DFT results

When SrLa<sub>2</sub>Sc<sub>2</sub>O<sub>7</sub> (I4/mmm, #139) is calculated with r2SCAN, the stiffness coefficient c<sub>11</sub> is 256 GPa, the stiffness coefficient c<sub>12</sub> is 75.6 GPa, the stiffness coefficient c<sub>13</sub> is 104 GPa, the stiffness coefficient c<sub>33</sub> is 257 GPa, the stiffness coefficient c<sub>44</sub> is 73.5 GPa and the stiffness coefficient c<sub>66</sub> is 72.2 GPa.